Relaxed structures from a DFT study of Mg on Hf's site next to Ti on Hf's site in HfO2 (Pca21)

They can include metastable forms, forms that only their symmetry keeps from distorting, and reference structures, such as a clean host or a free molecule. Many lattices were held, and may come from another functional. Learned potentials proposed many of the starting structures, and made any amorphous part.

A supercell with the defect (46 Hf, 1 Mg, 96 O and 1 Ti atoms, charge -1, net moment 1 μB), relaxed in HSE06:
144
Lattice="-5.2461 -10.0602 5.0588 -5.2461 5.0301 -10.1176 5.2461 -5.0301 -10.1176" pbc="T T T"
Hf -0.179 -1.129 -17.727
O -1.434 -4.848 -16.44
O -1.402 0.198 -16.428
O -0.711 -2.171 -15.9
Hf -2.47 -6.221 -15.173
Hf 0.164 -3.851 -15.169
Hf -2.443 -1.182 -15.167
Mg -5 -8.954 -15.074
O -3.77 -5.149 -13.971
O -1.179 -4.847 -13.905
O -3.828 -0.181 -13.909
O -1.208 0.181 -13.905
O -1.921 -7.204 -13.365
O 0.712 -2.852 -13.362
O -4.536 -2.839 -13.367
O -1.914 -2.181 -13.368
O -4.564 -7.711 -13.157
Hf -2.809 -3.881 -12.655
Hf 2.462 -3.876 -12.654
Hf -2.809 -8.864 -12.613
Ti -5.488 -6.315 -12.553
Hf -0.174 -6.198 -12.645
Hf -0.174 -1.176 -12.635
Hf -2.803 1.182 -12.629
O 3.768 -4.923 -11.453
O -4.046 -10.247 -11.352
O -1.422 -9.864 -11.384
O -4.09 -5.262 -11.437
O 1.177 -5.177 -11.386
O -1.437 -4.851 -11.382
O -4.038 -0.198 -11.379
O -1.421 0.175 -11.38
O -3.304 -7.926 -10.753
O -5.943 -7.176 -10.841
O -0.714 -7.195 -10.84
O -3.336 -2.885 -10.831
O 2.007 -2.845 -10.819
O -5.961 -2.182 -10.843
O -0.691 -2.179 -10.834
O -3.314 2.148 -10.806
Hf -2.463 -11.227 -10.111
Hf -5.074 -8.882 -10.094
Hf 0.182 -8.864 -10.129
Hf -2.466 -6.206 -10.117
Hf 2.817 -6.171 -10.111
Hf -5.093 -3.893 -10.141
Hf 0.169 -3.861 -10.102
Hf -2.46 -1.188 -10.114
Hf -5.069 1.177 -10.103
O -1.214 -9.854 -8.858
O -3.845 -5.221 -8.874
O 1.394 -5.219 -8.856
O -1.213 -4.84 -8.858
O -6.456 0.182 -8.851
O -1.212 0.179 -8.859
O -3.835 -10.245 -8.83
O -6.462 -4.851 -8.844
O 4.004 -4.831 -8.848
O -3.832 -0.193 -8.85
O -1.906 -12.222 -8.285
O -4.548 -7.891 -8.279
O 0.704 -7.885 -8.317
O -7.159 -7.21 -8.318
O -1.926 -7.19 -8.289
O 3.335 -7.207 -8.306
O -4.542 -2.865 -8.314
O 0.736 -2.837 -8.331
O -7.17 -2.172 -8.302
O -1.91 -2.181 -8.314
O -4.539 2.189 -8.309
Hf -0.16 -11.205 -7.651
Hf -2.802 -8.881 -7.562
Hf 2.45 -8.872 -7.578
Hf -5.439 -6.195 -7.576
Hf -0.174 -6.207 -7.575
Hf -2.809 -3.859 -7.592
Hf 2.475 -3.873 -7.597
Hf -5.43 -1.191 -7.578
Hf -0.179 -1.175 -7.583
Hf -2.808 1.182 -7.585
Hf -8.096 -3.845 -7.52
O 1.162 -10.261 -6.339
O -4.05 -10.24 -6.3
O -1.424 -9.921 -6.298
O -9.222 -5.288 -6.334
O -4.026 -5.221 -6.333
O 1.222 -5.212 -6.325
O -6.643 -4.823 -6.311
O -1.404 -4.839 -6.328
O -4.047 -0.177 -6.325
O -1.414 0.188 -6.338
O -0.719 -12.337 -5.793
O -3.33 -7.891 -5.765
O 1.91 -7.887 -5.789
O -5.97 -7.19 -5.775
O -0.708 -7.218 -5.784
O -3.329 -2.857 -5.792
O 1.927 -2.859 -5.768
O -8.611 -2.823 -5.782
O -5.944 -2.175 -5.774
O -0.701 -2.172 -5.794
O -3.322 2.17 -5.765
Hf -2.437 -6.201 -5.058
Hf -5.073 -3.86 -5.054
Hf -2.445 -1.176 -5.056
Hf -2.473 -11.199 -4.979
Hf -5.093 -8.863 -5.047
Hf 0.178 -8.911 -5.017
Hf -7.736 -6.164 -5.044
Hf 0.19 -3.843 -5.044
O -3.832 -10.221 -3.78
O -1.157 -9.942 -3.752
O -3.825 -5.215 -3.799
O -1.203 -4.855 -3.799
O -6.454 -4.841 -3.791
O -3.826 -0.198 -3.798
O -1.212 0.199 -3.818
O -9.074 -5.168 -3.735
O -1.906 -7.221 -3.266
O -4.54 -2.857 -3.251
O -1.905 -2.187 -3.281
O -1.912 -12.188 -3.162
O -4.545 -7.884 -3.241
O -7.167 -7.198 -3.232
O 0.709 -2.852 -3.235
Hf -2.777 -8.886 -2.505
Hf -5.427 -6.2 -2.525
Hf -0.172 -6.202 -2.522
Hf -2.792 -3.844 -2.525
Hf -0.166 -1.138 -2.49
O -4.042 -10.246 -1.268
O -4.04 -5.205 -1.268
O -1.417 -4.85 -1.266
O -1.436 -9.866 -1.237
O -3.336 -7.876 -0.737
O -5.958 -7.183 -0.705
O -3.335 -2.835 -0.736
O -0.706 -2.19 -0.713
Hf -2.467 -11.215 0.014
Hf -5.075 -8.882 -0.006
Hf -2.442 -6.211 0.012
O -3.85 -10.223 1.257
O -3.839 -5.207 1.254
O -4.54 -7.862 1.772
